Within ωB97M-V//ωB97X-D3(BJ), gaseous RuF2Cl (name: chlorodifluororuthenium) (remark: not checked against measurements) is found to have an ionisation energy (vertical) of 10.58 eV, a vertical EA of 2.79 eV, an adiabatic electron affinity (AEA) of 3.19 eV and an E(neutral) − E(anion) at the anion's equilibrium geometry of 4.19 eV. Within PBE0-D3(BJ)/SMD//B3LYP-D4, the formation of PH₃ and GaCl₂(OH)(H₂O) from H₂O and GaCl₂(PH₂)(H₂O) in aqueous solution (1 mol dm⁻³ in pure water, undissociated forms, no explicit solvent) (remark: checked against only a few measurements) is found to have a Gibbs free energy of reaction at 25 °C of -0.9 kJ mol⁻¹. Within transition-state theory with Eckart tunneling on PW6B95-D3(BJ)//ωB97X-D3(BJ), the gas-phase addition reaction of MoO₂F₂ with CH₃OH giving MoO(CH₃O)(OH)F₂ (remark: not checked against measurements; may be far slower at low pressure) is found to have a log₁₀[k∞(100 °C)/(cm³ molec⁻¹ s⁻¹)] of -20.6, a log₁₀[k∞(200 °C)/(cm³ molec⁻¹ s⁻¹)] of -19.4, a log₁₀[k∞(300 °C)/(cm³ molec⁻¹ s⁻¹)] of -18.6 and a log₁₀[k∞(400 °C)/(cm³ molec⁻¹ s⁻¹)] of -17.9. Within HSE06 on r2SCAN geometries, an O atom (bonded to 3 In and 1 Zn at 1.94 to 2.27 Å) in amorphous In-Ga-Zn oxide (In:Ga:Zn = 4:1:1) (defect-free, quenched sample 4) (remark: such values missed their lab check; a learned potential made the glass) is found to have a C_Q (e²qQ/h) of ¹⁷O of 2.30 MHz. an orthorhombic (Pca2_1) Hf₀.₅Zr₀.₅O₂(001) ferroelectric capacitor with W(110) electrodes at zero bias (8 cation planes thick, ordered alloy, bcc W strained to fit the film, abrupt single-domain model, polarization counted from cubic fluorite, with Nb in place of all the outermost cations and 1/2 O added for each outermost cation at its top interface, polarized away from the top interface) was studied in RPBE on r2SCAN+rVV10 geometries (remark: the same calculation in HSE06 missed its lab check), where its Φn (P pointing away from the interface) equals 1.54 eV, its electron SBH at the interface on the head side of the polarization vector equals 1.71 eV, its hole Schottky barrier height with polarization pointing away from the interface equals 2.63 eV and its hole Schottky barrier height with polarization pointing toward the interface equals 2.46 eV. Within ωB97M-V/SMD//B3LYP-D4 with no outer waters, aqueous-phase [VO(OH)₃] (singlet with a tetrahedral ligand arrangement) is found to have a net atomic charge of vanadium from intrinsic atomic orbitals of 1.52 e, a mean IAO partial charge on the OH ligands of -0.34 e, a q_IAO(O_oxo) of -0.51 e and an IAO charge on the most positive H of 0.428 e. a CuInP2S6-type monolayer of CuInP2Se6 (in a form with the mobile ion in the middle plane, moved towards the other metal, on the polar form's lattice) was studied in DFT (LDA) (remark: not checked against measurements), where its total-energy difference E_tot − E_tot(polar) equals 57.76 meV per 10-atom cell. The reaction NH3(g) + CH3* → NH2* + CH4(g) (exchange with a surface group; the molecule's H atom bonds to the surface group's C atom, and the rest of the molecule stays on the surface) at a surface In atom on InN(0001) surface with spectator H adatoms away from the reaction site (θ_H = 0.75 ML, neighbouring In site occupied by H, cell area 1.30 nm²) was studied in transition-state theory on RPBE//r2SCAN+rVV10 (remark: not checked against measurements), where its log10 of the number of barrier crossings per second per free site from the gas at 1 Torr, 400 °C equals -1.8, its log10 of the number of barrier crossings per second per free site from the gas at 1 Torr, 550 °C equals -1.1, its log10 of the number of barrier crossings per second per free site from the gas at 1 Torr, 700 °C equals -0.6, its log₁₀ of the first-order rate constant for reaction from the adsorbed state, in s⁻¹, at 400 °C equals 2.8, its log₁₀ of the first-order rate constant for reaction from the adsorbed state, in s⁻¹, at 550 °C equals 4.6 and its log₁₀ of the first-order rate constant for reaction from the adsorbed state, in s⁻¹, at 700 °C equals 5.8. Dicarbonyl(cyclopentadienyl)(ethyl)ruthenium adsorbed on a full inhibitor layer of bis(dimethylamino)dimethylsilane (bound by SiMe2(NMe2)2 + H* → SiC4H12N* + C2H7N; 0.7 per nm²) on methylated amorphous SiO₂ with 2.8 Si-CH₃/nm² and 1.4 OH/nm² (model of SiOCH) (1.45 nm² supercell) was studied in rev-vdW-DF2//r2SCAN+rVV10 (remark: not checked against measurements; one patch of a glass that a learned potential made; the slab may have a lower form), where its non-dissociative adsorption energy (negative if bound) equals -0.59 eV. Within DFT-r2SCAN, the O-site F dopant in amorphous InGaZnO (In/Ga/Zn = 3/1/2) (O site originally coordinated by four In atoms at 2.08, 2.16, 2.20 and 2.28 Å) (remark: a learned potential made the glass; not checked against measurements; one site in one model) is found to have an energy of reaction of ½F₂ with the oxygen vacancy of charge 0 to give a filled site of charge +1 (Fermi level at the bottom of the conduction band, negative if energetically favourable) of -4.47 eV and an energy of reaction of ½F₂ with the oxygen vacancy of charge +2 to give a filled site of charge +1 (Fermi level at the bottom of the conduction band, negative if energetically favourable) of -4.64 eV. The reaction MoO2Cl2 → MoO2Cl* + Cl* on pristine (110) surface of NiAl (10 Pa gas pressure, 0.92 nm² cell) was studied in transition-state theory on optB88-vdW//r2SCAN+rVV10 (remark: r2SCAN+rVV10 missed its lab check on sticking probabilities; a higher saddle may lie on the way; a structure isn't fully relaxed; the product can fall back, so it assumes a further step that takes 1 s), where its log10 of the net turnover frequency in s⁻¹ at 150 °C, neglecting competing reactions equals -0.9, its log10 of the net turnover frequency in s⁻¹ at 250 °C, neglecting competing reactions equals -0.6, its log10 of the net turnover frequency in s⁻¹ at 350 °C, neglecting competing reactions equals -0.4 and its log10 of the net turnover frequency in s⁻¹ at 450 °C, neglecting competing reactions equals -0.3. Within optB88-vdW//rev-vdW-DF2, the reaction Mo(acac)2* + O* → Mo(CH3C(O)CHC(CH2)O)(acac)* + OH* on Mo(321) (acac: acetylacetonate) (remark: this method puts whole depositions too far uphill) is found to have a ΔrE for separately adsorbed species of 0.00 eV. the CH₃CH(CH₂)CH₃* → CH₃C(CH₂)CH₃* + H* step on the Al-terminated γ-TiAl(110) slab was studied in optB88-vdW//rev-vdW-DF2 (remark: not checked against measurements), where its ΔrE for separately adsorbed species equals -0.12 eV. Within RPBE on rescaled PBEsol geometries, a kink in a densely packed, square-faceted step of type A on the (111) facet of Pt [No. 225] (derived from the unreconstructed high-index (15 13 23) face with one kink every 12.5 Å and 9.1 Å wide terraces) (remark: the same calculation in r2SCAN+rVV10 missed its lab check; not converged with the slab's thickness or the k-mesh) is found to have an energy cost of forming a single kink of 145 meV, an inverse linear density of thermal kinks estimated at 25 °C with no kink–kink interaction of 39 nm, an inverse linear density of thermal kinks estimated at 200 °C with no kink–kink interaction of 5.1 nm and an inverse linear density of thermal kinks estimated at 400 °C with no kink–kink interaction of 2.0 nm. YNiAl₄ [No. 63] (crystal structure from r2SCAN, cell edges a, c, b in order of increasing length) was studied in LAK + Boltzmann transport with a constant mean free path (remark: the same calculation in r2SCAN missed its lab check; so anisotropic that a polycrystal's value can lie far from the mean), where its weak-field ordinary Hall coefficient at 295 K with the magnetic field along the a axis equals 1.77 ×10⁻¹⁰ m³/C, its low-field ordinary Hall constant at 295 K for a field applied along the b direction (positive if hole-like) equals 0.983 ×10⁻¹⁰ m³/C, its weak-field ordinary Hall constant at 295 K for a c-axis field (positive if hole-like) equals 1.77 ×10⁻¹⁰ m³/C and its ordinary Hall effect (OHE) coefficient averaged over orientations at 295 K (weak field, negative for electrons) equals 1.51 ×10⁻¹⁰ m³/C. Within r2SCAN with semicore states, an O atom (bonded to 4 In at 2.02 to 2.54 Å) in a-InGaZnO (In:Ga:Zn = 3:1:1) (defect-free, melt-quenched sample 3) (remark: such values missed their lab check; a learned potential made the glass) is found to have a C_Q (e²qQ/h) of ¹⁷O of 3.81 MHz. Within r2SCAN-D4//ωB97X-D3(BJ), F atom loss from gaseous SiOF(OH) to form SiO(OH) (remark: not checked against measurements) is found to have a BDE(0 K) of 6.17 eV. polar orthorhombic (Pca21) ZrO2 with Ge on 6.25% of the cation sites ((111) film at -1% biaxial strain, one quasi-random Zr30Ge2O64 cell, single domain, axis 1 the long one and 3 along the polarization as counted from fluorite) was studied in DFT (LDA) (remark: not checked against measurements), where its C44 equals 81 GPa, its C55 equals 80 GPa and its C66 equals 118 GPa. the gas-phase reaction SiF3CH3 → CH3 + SiF3 was studied in CCSD(T)//PBE0-D3(BJ), where its reaction enthalpy at 298 K equals 426.6 kJ mol⁻¹. Mn on La's site in hexagonal La2O3 [P-3m1] (in its lowest form at each charge) was studied in DFT-r2SCAN (remark: the supercell may bias an open shell's anisotropy; not checked against measurements), where its P_min (q = 0), lowest principal value of the elastic dipole tensor Pij (P > 0 for expansion) equals -7.7 eV, its intermediate eigenvalue of the elastic dipole tensor in charge state 0 (positive for lattice expansion) equals -2.1 eV and its highest principal component of the elastic dipole tensor, P_max (charge state 0, positive for expansion of the host) equals 0.1 eV. The jump of one solute W atom into a neighboring Ru vacancy in Ru [P63/mmc] (2.7 Å jump with fractional vector 1, 1, 0) was studied in DFT-PBEsol (remark: not checked against measurements), where its forward hop barrier equals 2.19 eV. Within rev-vdW-DF2, the surface reaction SiI₂CH₂CHCH₂(a) → CH₂CHCH₂(a) + SiI₂(a) over Si-terminated IrSi(011) (axes b < a < c) (remark: this method missed its lab check) is found to have an energy barrier for the surface reaction from the adsorbed initial state of 1.28 eV. An O atom (bonded to 2 In and 2 Ga at 1.84 to 2.61 Å) in a-InGaZnO (In:Ga:Zn = 1:3:2) (defect-free, melt-quenched sample 1) was studied in r2SCAN with semicore states (remark: such values missed their lab check; a learned potential made the glass), where its C_Q (e²qQ/h) of ¹⁷O equals 5.50 MHz. A Ga atom (bonded to 4 O at 1.81 to 1.84 Å) in a-InGaZnO (In:Ga:Zn = 1:1:4) (defect-free, melt-quenched sample 4) was studied in DFT-r2SCAN (remark: such values missed their lab check; a learned potential made the glass), where its ⁷¹Ga C_Q equals -11.1 MHz and its η (EFG) equals 0.61.